Task: estimate the r2SCAN meta-GGA result for Al located at the Σ5 (001) twist grain boundary of fcc Cu (areal solute density 1/0.64 nm⁻²) (remark: this method missed its lab check).
Answer: solute binding energy at the most stable site relative to a substitutional site in bulk Cu, negative if bound -0.10 eV